Simulation summary

β-ZrF4(100) with one added ZrF4 unit, added Zr atom (originally bonded to 6 F) carrying 1 C2H5 (the surface has 1 F fewer), 1.54 nm² cell | r2SCAN+rVV10 | Bader charge of the Zr atom: 2.60 e | Q_Bader(ligands, total): -0.32 e | Zr atom outward displacement: 0.03 Å | shortest bond distance from the Zr atom to the surface: 2.08 Å | no. of Zr-surface bonds left: 4